Relaxed structures from a DFT study of an adlayer of CH2CHCHCH2 on Ir(100)

They can include metastable forms and reference structures, such as a clean host or a free molecule. Learned potentials proposed many of the starting structures, and made any amorphous part.

A slab (C20H30Ir80), relaxed in rev-vdW-DF2 with the first 48 atoms held:
130
Lattice="10.9144 0 0 0 10.9144 0 0 0 25" pbc="T T F"
Ir 0 0 6
Ir 2.729 0 6
Ir 5.457 0 6
Ir 8.186 0 6
Ir 0 2.729 6
Ir 2.729 2.729 6
Ir 5.457 2.729 6
Ir 8.186 2.729 6
Ir 0 5.457 6
Ir 2.729 5.457 6
Ir 5.457 5.457 6
Ir 8.186 5.457 6
Ir 0 8.186 6
Ir 2.729 8.186 6
Ir 5.457 8.186 6
Ir 8.186 8.186 6
Ir 1.364 1.364 7.929
Ir 4.093 1.364 7.929
Ir 6.822 1.364 7.929
Ir 9.55 1.364 7.929
Ir 1.364 4.093 7.929
Ir 4.093 4.093 7.929
Ir 6.822 4.093 7.929
Ir 9.55 4.093 7.929
Ir 1.364 6.822 7.929
Ir 4.093 6.822 7.929
Ir 6.822 6.822 7.929
Ir 9.55 6.822 7.929
Ir 1.364 9.55 7.929
Ir 4.093 9.55 7.929
Ir 6.822 9.55 7.929
Ir 9.55 9.55 7.929
Ir 0 0 9.859
Ir 2.729 0 9.859
Ir 5.457 0 9.859
Ir 8.186 0 9.859
Ir 0 2.729 9.859
Ir 2.729 2.729 9.859
Ir 5.457 2.729 9.859
Ir 8.186 2.729 9.859
Ir 0 5.457 9.859
Ir 2.729 5.457 9.859
Ir 5.457 5.457 9.859
Ir 8.186 5.457 9.859
Ir 0 8.186 9.859
Ir 2.729 8.186 9.859
Ir 5.457 8.186 9.859
Ir 8.186 8.186 9.859
Ir 9.553 1.34 11.828
Ir 1.377 1.362 11.837
Ir 6.801 1.373 11.849
Ir 1.376 4.088 11.818
Ir 6.821 4.086 11.831
Ir 9.545 4.087 11.791
Ir 1.351 6.822 11.808
Ir 4.093 6.801 11.778
Ir 6.84 6.831 11.803
Ir 9.555 6.843 11.816
Ir 1.369 9.544 11.819
Ir 9.557 9.548 11.832
Ir 4.089 9.581 11.82
Ir 6.811 9.566 11.814
Ir 4.098 1.384 11.863
Ir 4.093 4.08 11.852
Ir 10.885 5.424 13.65
Ir 5.499 5.514 13.649
Ir 2.769 8.143 13.634
Ir 5.428 8.171 13.613
Ir 0.009 0.005 13.7
Ir 5.4 0.003 13.736
Ir 8.217 2.716 13.661
Ir 10.882 2.751 13.651
Ir 2.718 5.479 13.658
Ir 8.214 5.476 13.657
Ir 0.025 8.137 13.711
Ir 8.155 8.204 13.681
Ir 2.707 10.883 13.7
Ir 8.191 10.891 13.682
Ir 2.645 2.714 13.785
Ir 5.546 2.786 13.808
C 10.201 3.341 15.627
H 4.263 4.477 15.586
C 10.197 4.831 15.626
C 3.405 7.452 15.593
C 4.889 7.497 15.582
C 6.794 0.13 15.703
C 8.906 2.636 15.674
C 4.559 3.455 15.691
C 8.861 5.472 15.682
C 2.746 6.125 15.68
C 5.653 6.239 15.656
C 7.904 8.729 15.732
C 10.843 9.535 15.744
C 7.942 10.205 15.726
C 0.724 10.722 15.749
C 3.494 2.531 15.8
C 0.325 8.161 15.806
C 2.191 10.647 15.753
C 5.407 10.721 15.834
H 7.059 1.159 15.884
C 2.139 2.9 15.88
C 5.908 3.129 15.914
H 6.696 6.436 15.902
H 3.767 1.513 16.003
H 9.069 1.596 15.976
H 1.705 6.197 16.005
H 8.908 6.5 16.042
H 9.827 9.699 16.009
H 1.85 3.913 16.147
H 6.577 3.966 16.078
H 1.332 7.964 16.145
H 6.973 8.331 16.13
H 2.562 9.685 16.102
H 1.482 2.117 16.238
H 5.125 9.738 16.184
H 0.249 0.654 16.261
H 0.005 2.933 16.337
H 8.165 3.095 16.337
H 8.117 4.924 16.279
H 0.043 5.263 16.297
H 10.508 7.501 16.283
H 3.023 8.194 16.31
H 5.259 8.247 16.29
H 8.728 8.289 16.305
H 8.727 10.709 16.3
H 2.629 0.5 16.389
H 4.856 0.573 16.374
H 3.252 5.429 16.363
H 5.258 5.524 16.389
H 6.116 2.255 16.528

A slab (C20H30Ir80), relaxed in rev-vdW-DF2 with the first 48 atoms held:
130
Lattice="10.9144 0 0 0 10.9144 0 0 0 25" pbc="T T F"
Ir 0 0 6
Ir 2.729 0 6
Ir 5.457 0 6
Ir 8.186 0 6
Ir 0 2.729 6
Ir 2.729 2.729 6
Ir 5.457 2.729 6
Ir 8.186 2.729 6
Ir 0 5.457 6
Ir 2.729 5.457 6
Ir 5.457 5.457 6
Ir 8.186 5.457 6
Ir 0 8.186 6
Ir 2.729 8.186 6
Ir 5.457 8.186 6
Ir 8.186 8.186 6
Ir 1.364 1.364 7.929
Ir 4.093 1.364 7.929
Ir 6.822 1.364 7.929
Ir 9.55 1.364 7.929
Ir 1.364 4.093 7.929
Ir 4.093 4.093 7.929
Ir 6.822 4.093 7.929
Ir 9.55 4.093 7.929
Ir 1.364 6.822 7.929
Ir 4.093 6.822 7.929
Ir 6.822 6.822 7.929
Ir 9.55 6.822 7.929
Ir 1.364 9.55 7.929
Ir 4.093 9.55 7.929
Ir 6.822 9.55 7.929
Ir 9.55 9.55 7.929
Ir 0 0 9.859
Ir 2.729 0 9.859
Ir 5.457 0 9.859
Ir 8.186 0 9.859
Ir 0 2.729 9.859
Ir 2.729 2.729 9.859
Ir 5.457 2.729 9.859
Ir 8.186 2.729 9.859
Ir 0 5.457 9.859
Ir 2.729 5.457 9.859
Ir 5.457 5.457 9.859
Ir 8.186 5.457 9.859
Ir 0 8.186 9.859
Ir 2.729 8.186 9.859
Ir 5.457 8.186 9.859
Ir 8.186 8.186 9.859
Ir 1.367 1.346 11.812
Ir 4.078 1.352 11.804
Ir 6.827 1.386 11.775
Ir 9.569 1.366 11.805
Ir 1.354 4.099 11.791
Ir 4.107 4.093 11.81
Ir 9.555 4.109 11.842
Ir 1.376 6.848 11.835
Ir 4.112 6.813 11.839
Ir 4.093 9.537 11.811
Ir 6.82 9.524 11.812
Ir 9.535 9.543 11.815
Ir 1.366 9.551 11.825
Ir 6.835 4.111 11.852
Ir 6.829 6.803 11.866
Ir 9.536 6.816 11.856
Ir 5.499 0.013 13.614
Ir 8.165 0.048 13.627
Ir 2.703 2.748 13.641
Ir 8.21 2.713 13.642
Ir 2.71 5.424 13.637
Ir 2.758 0.007 13.679
Ir 0.032 2.711 13.663
Ir 5.432 2.669 13.651
Ir 0.044 5.473 13.684
Ir 2.717 8.182 13.745
Ir 5.442 8.185 13.682
Ir 8.125 8.218 13.744
Ir 10.909 8.217 13.68
Ir 10.89 10.899 13.676
Ir 5.381 5.418 13.776
Ir 8.275 5.468 13.848
C 6.131 0.66 15.579
C 7.613 0.782 15.587
C 2.066 3.335 15.628
H 6.616 3.74 15.556
C 2.104 4.83 15.62
C 5.344 1.912 15.659
C 8.23 2.11 15.66
C 0.722 2.698 15.683
C 6.364 4.771 15.696
C 0.81 5.522 15.682
C 9.328 8.16 15.736
C 5.035 8.274 15.745
C 10.569 8.88 15.706
C 10.669 10.356 15.721
C 3.583 8.115 15.794
C 8.006 8.665 15.82
C 2.688 9.217 15.802
C 3.042 10.629 15.754
H 4.3 1.726 15.908
C 5.005 5.082 15.877
C 8.799 5.072 15.931
C 7.492 5.605 15.897
H 0.779 1.667 16.036
H 9.268 2.028 16
H 4.373 4.217 16.038
H 0.927 6.563 16.005
H 9.472 7.128 15.999
H 7.87 9.702 16.035
H 8.987 4.021 16.081
H 5.375 9.229 16.147
H 4.058 10.823 16.079
H 3.182 7.187 16.208
H 5.565 7.466 16.25
H 1.718 8.998 16.206
H 9.803 10.863 16.154
H 2.346 0.37 16.293
H 7.695 2.79 16.337
H 2.818 2.882 16.294
H 10.89 3.243 16.281
H 0.115 5.001 16.343
H 2.849 5.247 16.3
H 7.322 6.599 16.275
H 0.379 8.326 16.312
H 0.648 10.692 16.254
H 5.816 10.779 16.271
H 8.07 0.145 16.353
H 5.743 2.634 16.386
H 9.537 5.69 16.419
H 4.715 5.969 16.434
H 7.277 8.078 16.36

A slab (C20H30Ir80), relaxed in rev-vdW-DF2 with the first 48 atoms held:
130
Lattice="10.9144 0 0 0 10.9144 0 0 0 25" pbc="T T F"
Ir 0 0 6
Ir 2.729 0 6
Ir 5.457 0 6
Ir 8.186 0 6
Ir 0 2.729 6
Ir 2.729 2.729 6
Ir 5.457 2.729 6
Ir 8.186 2.729 6
Ir 0 5.457 6
Ir 2.729 5.457 6
Ir 5.457 5.457 6
Ir 8.186 5.457 6
Ir 0 8.186 6
Ir 2.729 8.186 6
Ir 5.457 8.186 6
Ir 8.186 8.186 6
Ir 1.364 1.364 7.929
Ir 4.093 1.364 7.929
Ir 6.822 1.364 7.929
Ir 9.55 1.364 7.929
Ir 1.364 4.093 7.929
Ir 4.093 4.093 7.929
Ir 6.822 4.093 7.929
Ir 9.55 4.093 7.929
Ir 1.364 6.822 7.929
Ir 4.093 6.822 7.929
Ir 6.822 6.822 7.929
Ir 9.55 6.822 7.929
Ir 1.364 9.55 7.929
Ir 4.093 9.55 7.929
Ir 6.822 9.55 7.929
Ir 9.55 9.55 7.929
Ir 0 0 9.859
Ir 2.729 0 9.859
Ir 5.457 0 9.859
Ir 8.186 0 9.859
Ir 0 2.729 9.859
Ir 2.729 2.729 9.859
Ir 5.457 2.729 9.859
Ir 8.186 2.729 9.859
Ir 0 5.457 9.859
Ir 2.729 5.457 9.859
Ir 5.457 5.457 9.859
Ir 8.186 5.457 9.859
Ir 0 8.186 9.859
Ir 2.729 8.186 9.859
Ir 5.457 8.186 9.859
Ir 8.186 8.186 9.859
Ir 1.379 1.36 11.822
Ir 4.102 1.368 11.834
Ir 6.814 1.375 11.838
Ir 9.537 1.35 11.817
Ir 1.366 4.094 11.802
Ir 4.102 4.084 11.803
Ir 6.85 4.099 11.847
Ir 9.529 4.11 11.81
Ir 1.362 6.821 11.833
Ir 4.083 6.808 11.783
Ir 6.863 6.822 11.816
Ir 1.375 9.534 11.824
Ir 9.559 9.539 11.839
Ir 4.084 9.578 11.82
Ir 6.829 9.563 11.809
Ir 9.549 6.828 11.867
Ir 10.889 2.73 13.62
Ir 10.906 5.406 13.649
Ir 5.441 5.478 13.598
Ir 5.458 8.181 13.583
Ir 0.013 0.01 13.662
Ir 8.196 0 13.682
Ir 2.698 2.723 13.702
Ir 8.209 2.729 13.687
Ir 5.475 2.769 13.696
Ir 2.722 5.43 13.658
Ir 2.793 8.145 13.673
Ir 8.171 8.229 13.7
Ir 2.7 10.905 13.703
Ir 5.412 10.908 13.713
Ir 0.042 8.143 13.752
Ir 8.144 5.527 13.986
C 10.306 3.154 15.623
C 10.53 4.622 15.617
C 5.514 6.187 15.56
C 5.065 7.583 15.562
C 3.619 7.878 15.638
C 2.059 0.023 15.742
C 6.858 0.207 15.734
C 3.829 2.653 15.738
C 8.906 2.665 15.693
C 2.687 4.918 15.71
C 7.981 8.828 15.735
C 8.032 10.304 15.745
C 0.601 10.76 15.714
C 5.224 3.039 15.776
C 2.644 3.451 15.752
C 9.327 5.429 15.804
C 6.93 5.868 15.771
C 0.555 8.156 15.84
C 10.907 9.46 15.762
C 5.479 10.73 15.817
H 7.062 1.254 15.921
H 3.67 1.618 15.993
H 8.909 1.636 16.056
H 5.43 4.041 16.123
H 9.536 6.464 16.07
H 1.599 8.057 16.092
H 7.035 8.471 16.114
H 3.475 8.841 16.136
H 9.885 9.501 16.058
H 0.009 0.612 16.232
H 2.267 0.984 16.211
H 1.782 2.972 16.22
H 3.58 5.285 16.195
H 1.852 5.43 16.186
H 4.916 5.559 16.221
H 3.044 7.112 16.164
H 5.265 9.731 16.175
H 4.848 0.546 16.32
H 5.836 2.329 16.337
H 0.087 2.594 16.267
H 8.213 3.262 16.307
H 0.445 4.918 16.258
H 6.991 4.902 16.282
H 5.621 8.18 16.294
H 8.766 8.326 16.315
H 2.588 10.157 16.301
H 8.858 10.794 16.27
H 7.462 6.618 16.363
H 10.848 7.424 16.364
H 8.713 4.99 16.599
